DFT results

crystal & space group & theory & result \\
\hline
S$_4$SnTl$_2$Zn & I-42m & r2SCAN+rVV10 & electron band mass 0.38 m₀ \\
CaRu4Ge6 & I-42m & r²SCAN & unsigned quadrupole coupling constant (QCC) of Ru 75.1 MHz; position of the highest-frequency peak in the ruthenium NQR spectrum 22.5 MHz \\
C$_6$H$_{12}$N$_4$OS & P-1 & r2SCAN+rVV10 & electron band mass 6.10 m₀ \\
PbCd2NpO6 & R3 & r2SCAN+U & neptunium 6d occupation number per atom 1.7; occupied Np 6d band center relative to the valence band maximum -3.79 eV; neptunium 5f occupation number per atom 3.6; occupied Np 5f band center relative to the valence band maximum -1.76 eV; oxygen 2p occupation number per atom 4.8; occupied O 2p band center relative to the valence band maximum -2.52 eV \\
Bi$_3$In$_5$S$_{12}$ & Ia-3d & r2SCAN+rVV10 & unsigned quadrupole coupling constant (QCC) of S 7.95 MHz; position of the highest-frequency peak in the sulfur NQR spectrum 4.06 MHz \\
Sc7Hf2 & P-31m & r²SCAN & bulk elastic modulus 61 GPa \\
K2MgSnCl6 & P21/c & r2SCAN+rVV10 & average QTAIM atomic volume of K 21.0 Å³; average QTAIM atomic volume of Mg 5.6 Å³; average QTAIM atomic volume of Sn 21.7 Å³; average QTAIM atomic volume of Cl 32.9 Å³ \\
Hf$_5$N$_6$Zr & C2/m & r²SCAN & modulus of rigidity 165 GPa; elastic modulus 413 GPa; Poisson coefficient 0.25; density 12.7 g/cc; bulk modulus −V(∂P/∂V) 278 GPa; Ranganathan–Ostoja-Starzewski anisotropy index 0.49 \\